DFT results

r²SCAN+rVV10//rev-vdW-DF2 gives N2* on Cl-precovered Mo(110), 8.9 Cl nm⁻² (1.12 nm² cell) (remark: the same calculation in rev-vdW-DF2 missed its lab check on clean surfaces) an E_ads (negative if bound) of -0.13 eV.